[r²SCAN] HfNb(PO4)3 (space group R3c): n(Hf 5d) per atom summed over filled states = 1.7, Hf 5d-band center vs. VBM (occupied states) = -3.88 eV, n(Nb 4d) per atom summed over filled states = 2.5, Nb 4d-band center vs. VBM (occupied states) = -4.50 eV, n(P 3p) per atom summed over filled states = 1.0, P 3p-band center vs. VBM (occupied states) = -5.12 eV
[r²SCAN+rVV10] Na2LiTl3I6 (space group C2/m): n(Tl 6s) per atom summed over filled states = 2.0, Tl 6s-band center vs. VBM (occupied states) = -4.32 eV, n(Tl 6p) per atom summed over filled states = 0.9, n(I 5p) per atom summed over filled states = 5.5, I 5p-band center vs. VBM (occupied states) = -1.84 eV
[r²SCAN] Mg12Ag6Al (space group R-3): n(Ag 4d) per atom summed over filled states = 9.9, Ag 4d-band center vs. EF (occupied states) = -5.33 eV, n(Al 3p) per atom summed over filled states = 3.6, Al 3p-band center vs. EF (occupied states) = -2.63 eV
[r²SCAN+rVV10] C22H27Cl2NPb (space group C2): n(Pb 6p) per atom summed over filled states = 1.5, Pb 6p-band center vs. VBM (occupied states) = -1.66 eV, n(C 2p) per atom summed over filled states = 3.0, C 2p-band center vs. VBM (occupied states) = -3.99 eV, n(Cl 3p) per atom summed over filled states = 5.6, Cl 3p-band center vs. VBM (occupied states) = -0.64 eV
[r²SCAN] Ag2ZnO4 (space group I4_1/a): n(Ag 4d) per atom summed over filled states = 9.1, Ag 4d-band center vs. VBM (occupied states) = -4.54 eV, n(Zn 3d) per atom summed over filled states = 9.9, Zn 3d-band center vs. VBM (occupied states) = -4.55 eV, n(O 2p) per atom summed over filled states = 5.0, O 2p-band center vs. VBM (occupied states) = -2.77 eV
[r²SCAN+U+rVV10] Na2Ni(C5O5)2·6H2O (space group P-1): n(O 2p) per atom summed over filled states = 4.8, O 2p-band center vs. VBM (occupied states) = -4.43 eV
[r²SCAN+rVV10] La3SnTe2 (space group Immm): n(Sn 5p) per atom summed over filled states = 3.0, Sn 5p-band center vs. EF (occupied states) = -1.43 eV, n(Te 5s) per atom summed over filled states = 1.6, Te 5s-band center vs. EF (occupied states) = -12.02 eV, n(Te 5p) per atom summed over filled states = 4.4, Te 5p-band center vs. EF (occupied states) = -3.76 eV
[r²SCAN+rVV10] Cs2HoTmSe4 (space group P2/m): n(Cs 5p) per atom summed over filled states = 6.0, Cs 5p-band center vs. VBM (occupied states) = -8.41 eV, n(Ho 5d) per atom summed over filled states = 1.8, n(Tm 5d) per atom summed over filled states = 1.8, n(Se 4p) per atom summed over filled states = 4.9, Se 4p-band center vs. VBM (occupied states) = -1.58 eV
[r²SCAN] La6NiRhIn2 (space group P-1): n(Rh 4d) per atom summed over filled states = 8.2, Rh 4d-band center vs. EF (occupied states) = -3.32 eV, n(In 5s) per atom summed over filled states = 1.3, In 5s-band center vs. EF (occupied states) = -5.00 eV, n(In 5p) per atom summed over filled states = 2.4, In 5p-band center vs. EF (occupied states) = -0.94 eV
[r²SCAN+rVV10] Tl2HgSn3Br8 (space group R3m): n(Tl 6s) per atom summed over filled states = 2.0, Tl 6s-band center vs. VBM (occupied states) = -4.50 eV, n(Tl 6p) per atom summed over filled states = 0.8, n(Hg 5d) per atom summed over filled states = 10, Hg 5d-band center vs. VBM (occupied states) = -4.66 eV, n(Sn 5s) per atom summed over filled states = 2.0
[r²SCAN+U] Na2Ni3(PO4)2(OH)2 (space group C2/m): n(O 2p) per atom summed over filled states = 5.1, O 2p-band center vs. VBM (occupied states) = -3.46 eV
[r²SCAN] Rb2GeO2S (space group P-1): n(O 2p) per atom summed over filled states = 5.1, O 2p-band center vs. VBM (occupied states) = -2.21 eV, n(S 3p) per atom summed over filled states = 5.0, S 3p-band center vs. VBM (occupied states) = -0.94 eV
[r²SCAN+rVV10] Cs5Nb2S4Cl9 (space group Immm): n(Cs 5p) per atom summed over filled states = 6.0, Cs 5p-band center vs. VBM (occupied states) = -7.78 eV, n(Nb 4d) per atom summed over filled states = 3.8, n(S 3p) per atom summed over filled states = 4.2, n(Cl 3p) per atom summed over filled states = 5.6, Cl 3p-band center vs. VBM (occupied states) = -2.80 eV
[r²SCAN] Ta4NbRu (space group P4/mmm): n(Ta 5d) per atom summed over filled states = 3.9, Ta 5d-band center vs. EF (occupied states) = -2.19 eV, n(Nb 4d) per atom summed over filled states = 4.4, Nb 4d-band center vs. EF (occupied states) = -1.75 eV, n(Ru 4d) per atom summed over filled states = 7.3, Ru 4d-band center vs. EF (occupied states) = -3.19 eV
[r²SCAN] LaMg3Ni8 (space group R3m): n(La 5d) per atom summed over filled states = 3.1, La 5d-band center vs. EF (occupied states) = -2.67 eV, n(La 4f) per atom summed over filled states = 0.3, La 4f-band center vs. EF (occupied states) = -1.72 eV, n(Ni 3d) per atom summed over filled states = 8.9, Ni 3d-band center vs. EF (occupied states) = -1.77 eV
[r²SCAN+U] Ca6La2Mn7CrO24 (space group P-1): n(Cr 3d) per atom summed over filled states = 4.1, Cr 3d-band center vs. EF (occupied states) = -2.53 eV, n(O 2p) per atom summed over filled states = 5.0, O 2p-band center vs. EF (occupied states) = -3.35 eV
[r²SCAN] BaBiF7 (space group P2_1/c): n(Ba 5p) per atom summed over filled states = 6.0, Ba 5p-band center vs. VBM (occupied states) = -8.39 eV, n(Bi 6s) per atom summed over filled states = 1.0, Bi 6s-band center vs. VBM (occupied states) = -7.97 eV, n(Bi 6p) per atom summed over filled states = 0.8, Bi 6p-band center vs. VBM (occupied states) = -3.58 eV
[r²SCAN+rVV10] BaCrSe3 (space group C222_1): n(Ba 5p) per atom summed over filled states = 6.0, Ba 5p-band center vs. EF (occupied states) = -12.94 eV, n(Cr 3d) per atom summed over filled states = 4.8, Cr 3d-band center vs. EF (occupied states) = -2.08 eV, n(Se 4p) per atom summed over filled states = 4.8, Se 4p-band center vs. EF (occupied states) = -2.44 eV
[r²SCAN] BaTeO3 (space group P2_1/c): n(O 2p) per atom summed over filled states = 5.1, O 2p-band center vs. VBM (occupied states) = -1.82 eV
[r²SCAN] EuRuGa (space group P4/nmm): n(Eu 5d) per atom summed over filled states = 1.6, Eu 5d-band center vs. EF (occupied states) = -2.43 eV, n(Eu 4f) per atom summed over filled states = 6.8, Eu 4f-band center vs. EF (occupied states) = -0.36 eV, n(Ru 4d) per atom summed over filled states = 7.4, Ru 4d-band center vs. EF (occupied states) = -1.81 eV
[r²SCAN] La6PdAl2 (space group P-62m): n(Al 3p) per atom summed over filled states = 2.0, Al 3p-band center vs. EF (occupied states) = -1.20 eV
[r²SCAN] CaGe3 (space group I4/mmm): n(Ge 4s) per atom summed over filled states = 1.6, Ge 4s-band center vs. EF (occupied states) = -8.09 eV, n(Ge 4p) per atom summed over filled states = 2.8, Ge 4p-band center vs. EF (occupied states) = -3.26 eV
[r²SCAN] PbZrO3 (space group Cm): n(Pb 6s) per atom summed over filled states = 1.8, Pb 6s-band center vs. VBM (occupied states) = -5.57 eV, n(Pb 6p) per atom summed over filled states = 0.9, Pb 6p-band center vs. VBM (occupied states) = -2.87 eV, n(Zr 4d) per atom summed over filled states = 1.8, Zr 4d-band center vs. VBM (occupied states) = -3.26 eV
[r²SCAN] PtAlO2 (space group P6_3/mmc): n(Pt 5d) per atom summed over filled states = 8.7, Pt 5d-band center vs. EF (occupied states) = -3.25 eV, n(Al 3p) per atom summed over filled states = 0.7, Al 3p-band center vs. EF (occupied states) = -7.21 eV, n(O 2p) per atom summed over filled states = 5.1, O 2p-band center vs. EF (occupied states) = -6.36 eV